Calculated properties

According to PBEsol on r2SCAN+rVV10 geometries, a free-standing (101) film of 6 cation layers cut from tetragonal (P42/nmc) Hf0.5Zr0.5O2 (indexed on a 3.6 × 3.6 × 5.2 Å cell, Hf and Zr in alternate planes, with 2 H2O taken up on each face, doped with 1 Si for Hf per 45 Å² cell, dopants in the second cation layer at the face with the higher vacuum level before doping) (remark: not checked against measurements; sensitive to the arrangement of H) has a doping-induced change in the vacuum-level step (face with the higher undoped vacuum level minus face with the lower) of 0.00 eV. At the HISS level, Al on Ga's site with added H near the interface of amorphous Al2O3 on β-Ga2O3(-201) (depth 7.0 Å in β-Ga2O3 (from interface 1)) (remark: one site in one model; shallow levels aren't counted; its depth differs with its charge) shows a stable charge across the gap of β-Ga2O3 of 1 e. According to r²SCAN, an In atom (bonded to 6 O; 3.83 Å from the defect) (the lower in coupling of 2 such) at an O vacancy holding one H (charge +1; as H on metal; the missing O was bonded to 2 In and 1 Zn; nearest metals Zn at 1.9 Å, In at 2.2 Å, In at 2.6 Å, Zn at 2.7 Å and In at 3.3 Å) in amorphous InZnO_x (In/Zn = 5/1) (remark: such values missed their lab check, which had only other elements; a learned potential made the glass; includes a lasting rearrangement of the glass; the sign means little, as η is near 1) has a QCC C_Q for In-115 of 119 MHz and an asymmetry ηQ of the quadrupole coupling tensor of 0.94. At the HSE06 on r2SCAN+rVV10 geometries level, Y,V-codoped polar orthorhombic HfO2 (Pca2₁) with 6.25% Y and 6.25% V on the cation sites (zero stress, single Hf28Y2V2O64 SQS cell, homogeneous polarization switching with polar and spacer layers interchanged) (remark: another path to the same state is lower) shows a calculated VBM–CBM gap (at the transition state) of 3.57 eV. At the HSE06 ΔSCF level, a Si atom (bonded to 1 O at 1.62 Å and 3 N at 1.68 to 1.77 Å; bonded to the added O; 2.2 Å into the amorphous Si3N4 from the interface) at interstitial O (charge 0; 2.4 Å into the amorphous Si3N4 from the interface) in a stack of SiO2 on Si3N4 (remark: atoms' shifts narrowly missed their lab check; one small model of the interface; atoms move off their sites; the frozen core made Si's shifts 12% too large in test molecules) shows a defect-induced shift in the Si 2p binding energy of the same atom of -0.49 eV. According to r²SCAN, solute La atoms in molybdenum hemicarbide (space group No. 60) (rich limits from the elemental reference phases or the onset of spontaneous vacancy formation, neglecting secondary compound phases) (remark: this method missed its lab check) has an activation energy for Mo-vacancy-mediated diffusion at equilibrium under Mo-rich conditions, referenced to the most stable site of 4.31 eV and an activation energy for Mo-vacancy-mediated diffusion at equilibrium under C-rich conditions, referenced to the most stable site of 4.05 eV. At the r²SCAN level, a Zn atom (bonded to 4 O at 1.95 to 2.00 Å) (the lower in coupling of 2 such) in amorphous InZnO_x (In/Zn = 1/1) (pristine structure from quench run 7) (remark: such values missed their lab check; a learned potential made the glass) shows a ⁶⁷Zn quadrupolar coupling constant C_Q of -8.8 MHz and an asymmetry ηQ of the quadrupole coupling tensor of 0.79. At the r²SCAN level, the Ag_Cd-P_Te associate in cadmium(II) telluride (charge +2, atom: Ag with 1 P at 2.33 Å and 1 Te at 2.59 Å, part of the defect) shows a ground-state partial charge on silver from Bader analysis of 0.04 e.